Calculated properties

Formula, Case, Method, Remark, Result
amorphous ternary oxide containing indium and zinc in a mole ratio of 2 to 1, "O atom (bonded to 3 In; to 3 In and 1 Zn without the defect; 3.74 Å from the defect) at interstitial H (charge -1; as H on metal; nearest metals Zn at 1.6 Å, Zn at 1.7 Å, In at 2.9 Å, In at 3.3 Å and Zn at 3.6 Å)", HSE06 on r2SCAN geometries, such values missed their lab check; a learned potential made the glass; usually not the lowest form at this charge; includes a lasting rearrangement of the glass, C_Q (e²qQ/h) of ¹⁷O 5.51 MHz
amorphous Ga-Zn oxide (Ga:Zn = 5:1), "O atom (bonded to 3 Ga; 3.43 Å from the defect) at interstitial H (charge -1; as a hydroxyl; nearest metals Ga at 2.4 Å, Zn at 2.5 Å, Zn at 2.5 Å, Ga at 2.6 Å and Ga at 2.7 Å)", r2SCAN meta-GGA, such values missed their lab check; a learned potential made the glass; metals trap two of the electrons; includes a lasting rearrangement of the glass, C_Q (e²qQ/h) of ¹⁷O 4.81 MHz; EFG asymmetry parameter η 0.31
amorphous ternary oxide containing indium and gallium in a mole ratio of 1 to 2, "O atom (of a hydroxyl; neighbours Ga at 1.86 Å (which has 4 O), Ga at 1.90 Å (4 O); H at 0.999 Å; 1.0 Å from the defect) at interstitial H (charge -1; as a hydroxyl; nearest metals Ga at 2.4 Å, Ga at 2.5 Å, Ga at 2.5 Å, In at 2.9 Å and Ga at 3.2 Å)", LAK on r2SCAN geometries, "such values missed their lab check; a learned potential made the glass; metals trap two of the electrons, and in HSE06 such forms are almost never as stable as charge +1", C_Q (e²qQ/h) of ¹⁷O 6.25 MHz; EFG asymmetry parameter η 0.55
non-crystalline In–Ga–Zn oxide with [In]:[Ga]:[Zn] = 3:1:1, "O atom (bonded to 2 In and 1 Ga; 3.54 Å from the defect) at interstitial H (charge -1; as H on metal; nearest metals In at 1.9 Å, In at 1.9 Å, Ga at 3.2 Å, Ga at 3.3 Å and Ga at 3.3 Å)", LAK on r2SCAN geometries, such values missed their lab check; a learned potential made the glass; usually not the lowest form at this charge, C_Q (e²qQ/h) of ¹⁷O 4.75 MHz
amorphous form of Ga₂O₃, "O atom (bonded to 3 Ga; 3.44 Å from the defect) (the lower in coupling of 2 such) at an O vacancy (charge +2; the missing O was bonded to 3 Ga; nearest metals Ga at 2.1 Å, Ga at 2.2 Å, Ga at 3.0 Å, Ga at 3.1 Å and Ga at 3.3 Å)", HSE06 on r2SCAN geometries, such values missed their lab check; a learned potential made the glass, C_Q (e²qQ/h) of ¹⁷O 5.28 MHz
amorphous In-Ga oxide (In:Ga = 1:5), "O atom (bonded to 3 Ga; 2.84 Å from the defect) at an O vacancy holding two H (charge 0; as two H on metals; the missing O was bonded to 1 In and 2 Ga; nearest metals Ga at 1.6 Å, Ga at 2.1 Å, In at 2.4 Å, Ga at 3.2 Å and Ga at 3.6 Å)", HSE06 on r2SCAN geometries, such values missed their lab check; a learned potential made the glass, C_Q (e²qQ/h) of ¹⁷O 5.64 MHz
non-crystalline In–Ga–Zn oxide with [In]:[Ga]:[Zn] = 3:2:1, "O atom (bonded to 2 In and 2 Zn; 3.96 Å from the defect) at interstitial H (charge -1; as a hydroxyl; nearest metals Ga at 2.4 Å, Ga at 2.5 Å, In at 2.6 Å, In at 2.9 Å and Ga at 3.3 Å)", HSE06 on r2SCAN geometries, "such values missed their lab check; a learned potential made the glass; metals trap two of the electrons, and in HSE06 such forms are almost never as stable as charge +1; the sign means little, as η is near 1", C_Q (e²qQ/h) of ¹⁷O 2.40 MHz
non-crystalline In–Ga–Zn oxide with [In]:[Ga]:[Zn] = 10:1:1, "O atom (bonded to 4 In; 2.91 Å from the defect) at an O vacancy holding one H (charge -1; as H on metal; the missing O was bonded to 4 In; nearest metals In at 2.0 Å, In at 2.4 Å, Zn at 2.6 Å, In at 2.8 Å and In at 2.8 Å)", HSE06 on r2SCAN geometries, "such values missed their lab check; a learned potential made the glass; it may ionize in a larger cell; metals trap two of the electrons, and in HSE06 such forms are almost never as stable as charge +1; includes a lasting rearrangement of the glass", C_Q (e²qQ/h) of ¹⁷O 2.32 MHz
amorphous ternary oxide containing indium and gallium in a mole ratio of 2 to 1, "O atom (bonded to 2 In and 1 Ga at 1.84 to 2.15 Å), defect-free, melt-quenched sample 6", r2SCAN meta-GGA, such values missed their lab check; a learned potential made the glass, C_Q (e²qQ/h) of ¹⁷O 5.09 MHz; EFG asymmetry parameter η 0.37
amorphous ternary oxide containing indium and zinc in a mole ratio of 5 to 1, "O atom (bonded to 3 In and 1 Zn; 3.03 Å from the defect) at an O vacancy holding two H (charge 0; as two H on metals; the missing O was bonded to 3 In; nearest metals In at 1.8 Å, In at 2.3 Å, In at 2.4 Å, In at 3.1 Å and In at 3.3 Å)", LAK on r2SCAN geometries, such values missed their lab check; a learned potential made the glass, C_Q (e²qQ/h) of ¹⁷O 1.83 MHz
amorphous ternary oxide containing gallium and zinc in a mole ratio of 1 to 2, "O atom (bonded to 1 Ga and 3 Zn; 3.67 Å from the defect) at interstitial H (charge -1; as a hydroxyl; nearest metals Zn at 2.4 Å, Zn at 2.5 Å, Zn at 2.6 Å, Zn at 2.6 Å and Ga at 3.2 Å)", LAK on r2SCAN geometries, "such values missed their lab check; a learned potential made the glass; metals trap two of the electrons, and in HSE06 such forms are almost never as stable as charge +1; includes a lasting rearrangement of the glass", C_Q (e²qQ/h) of ¹⁷O 2.27 MHz
low-density amorphous InGaZnO₄ (5.24 g/cm³), "O atom (bonded to 2 In and 1 Ga; 3.11 Å from the defect) at an O vacancy with one H 2.4 Å away (charge -1; as H on metal; the missing O was bonded to 1 Ga and 2 Zn; the metals nearest to the vacant site are Zn at 1.5 Å, Ga at 1.6 Å, Zn at 1.6 Å, Zn at 3.5 Å and Ga at 3.6 Å)", r2SCAN meta-GGA, "such values missed their lab check; a learned potential made the glass; metals trap two of the electrons, and in HSE06 such forms are almost never as stable as charge +1", C_Q (e²qQ/h) of ¹⁷O 4.31 MHz; EFG asymmetry parameter η 0.87
non-crystalline In–Ga–Zn oxide with [In]:[Ga]:[Zn] = 2:3:1, "O atom (bonded to 2 In and 2 Zn at 1.90 to 2.23 Å), defect-free, melt-quenched sample 3", HSE06 on r2SCAN geometries, such values missed their lab check; a learned potential made the glass, C_Q (e²qQ/h) of ¹⁷O 1.31 MHz
amorphous In-Zn oxide (In:Zn = 1:3), "O atom (bonded to 4 Zn; 3.21 Å from the defect) at an O vacancy (charge 0; the missing O was bonded to 2 In and 2 Zn; nearest metals Zn at 1.8 Å, In at 2.2 Å, In at 2.2 Å, Zn at 2.4 Å and Zn at 3.1 Å)", LAK on r2SCAN geometries, such values missed their lab check; a learned potential made the glass; it may ionize in a larger cell, C_Q (e²qQ/h) of ¹⁷O 2.18 MHz
amorphous In-Ga oxide (In:Ga = 1:1), "O atom (bonded to 2 In and 1 Ga at 1.81 to 2.13 Å), defect-free, quenched sample 8", HSE06 on r2SCAN geometries, such values missed their lab check; a learned potential made the glass, C_Q (e²qQ/h) of ¹⁷O 5.96 MHz
amorphous In-Ga-Zn oxide (In:Ga:Zn = 1:3:6), "O atom (bonded to 1 In and 3 Zn; 3.11 Å from the defect) at interstitial H (charge -1; as H on metal; nearest metals Zn at 1.7 Å, Zn at 1.7 Å, Ga at 2.9 Å, Zn at 3.1 Å and Ga at 3.4 Å)", HSE06 on r2SCAN geometries, "such values missed their lab check; a learned potential made the glass; usually not the lowest form at this charge; the sign means little, as η is near 1", C_Q (e²qQ/h) of ¹⁷O -2.04 MHz
amorphous ternary oxide containing gallium and zinc in a mole ratio of 2 to 1, "O atom (of a hydroxyl; neighbours Ga at 1.88 Å (which has 4 O), Ga at 1.88 Å (4 O); H at 1.015 Å; 1.01 Å from the defect) at interstitial H (charge +1; as a hydroxyl; nearest metals Ga at 2.4 Å, Ga at 2.6 Å, Zn at 2.6 Å, Ga at 2.6 Å and Zn at 3.2 Å)", HSE06 on r2SCAN geometries, such values missed their lab check; a learned potential made the glass, C_Q (e²qQ/h) of ¹⁷O 6.90 MHz; EFG asymmetry parameter η 0.34
amorphous In-Ga-Zn oxide (In:Ga:Zn = 2:1:3), "O atom (bonded to 1 Ga and 3 Zn; 3.15 Å from the defect) at an O vacancy (charge 0; the missing O was bonded to 3 In and 1 Zn; nearest metals Zn at 1.9 Å, In at 1.9 Å, In at 2.1 Å, In at 2.3 Å and Ga at 3.3 Å)", r2SCAN meta-GGA, such values missed their lab check; a learned potential made the glass, C_Q (e²qQ/h) of ¹⁷O 2.13 MHz; EFG asymmetry parameter η 0.63
amorphous Ga-Zn oxide (Ga:Zn = 1:1), "O atom (bonded to 2 Ga and 2 Zn; to 1 Ga and 2 Zn without the defect; 3.10 Å from the defect) at interstitial H (charge -1; as H on metal; nearest metals Zn at 1.7 Å, Zn at 1.7 Å, Ga at 3.1 Å, Ga at 3.2 Å and Ga at 3.4 Å)", r2SCAN meta-GGA, such values missed their lab check; a learned potential made the glass; usually not the lowest form at this charge, C_Q (e²qQ/h) of ¹⁷O -2.86 MHz; EFG asymmetry parameter η 0.35
amorphous form of In₂O₃, "O atom (bonded to 5 In; to 3 In without the defect; 3.09 Å from the defect) at interstitial H (charge -1; as a hydroxyl; nearest metals In at 2.4 Å, In at 2.5 Å, In at 2.7 Å, In at 2.9 Å and In at 2.9 Å)", r2SCAN meta-GGA, "such values missed their lab check; a learned potential made the glass; it may ionize in a larger cell; metals trap two of the electrons, and in HSE06 such forms are almost never as stable as charge +1; includes a lasting rearrangement of the glass", C_Q (e²qQ/h) of ¹⁷O -1.42 MHz; EFG asymmetry parameter η 0.68
amorphous Ga-Zn oxide (Ga:Zn = 1:5), "O atom (bonded to 4 Zn; 2.92 Å from the defect) at an O vacancy with one H 2.3 Å away (charge -1; as H on metal; the missing O was bonded to 2 Ga and 1 Zn; the metals nearest to the vacant site are Ga at 1.6 Å, Ga at 1.8 Å, Zn at 2.5 Å, Zn at 2.9 Å and Zn at 3.3 Å)", r2SCAN meta-GGA, "such values missed their lab check; a learned potential made the glass; metals trap two of the electrons, and in HSE06 such forms are almost never as stable as charge +1", C_Q (e²qQ/h) of ¹⁷O 2.59 MHz; EFG asymmetry parameter η 0.89
amorphous In-Zn oxide (In:Zn = 1:5), "O atom (bonded to 4 Zn; 3.49 Å from the defect) at an O vacancy (charge 0; the missing O was bonded to 1 In and 3 Zn; nearest metals Zn at 1.7 Å, In at 1.8 Å, Zn at 2.1 Å, Zn at 2.2 Å and Zn at 3.2 Å)", r2SCAN meta-GGA, such values missed their lab check; a learned potential made the glass; includes a lasting rearrangement of the glass, C_Q (e²qQ/h) of ¹⁷O 3.06 MHz; EFG asymmetry parameter η 0.60
amorphous ternary oxide containing indium and zinc in a mole ratio of 1 to 1, "O atom (bonded to 3 In; 3.71 Å from the defect) at interstitial H (charge -1; as a hydroxyl; nearest metals Zn at 2.6 Å, Zn at 2.6 Å, In at 2.7 Å, In at 2.7 Å and Zn at 3.0 Å)", LAK on r2SCAN geometries, "such values missed their lab check; a learned potential made the glass; it may ionize in a larger cell; metals trap two of the electrons, and in HSE06 such forms are almost never as stable as charge +1; includes a lasting rearrangement of the glass", C_Q (e²qQ/h) of ¹⁷O 4.39 MHz
non-crystalline In–Ga–Zn oxide with [In]:[Ga]:[Zn] = 1:1:2, "O atom (bonded to 1 Ga and 2 Zn; 3.97 Å from the defect) at interstitial H (charge +1; as a hydroxyl; nearest metals Zn at 2.4 Å, Zn at 2.6 Å, Ga at 2.6 Å, In at 2.8 Å and Ga at 2.8 Å)", HSE06 on r2SCAN geometries, such values missed their lab check; a learned potential made the glass, C_Q (e²qQ/h) of ¹⁷O 4.54 MHz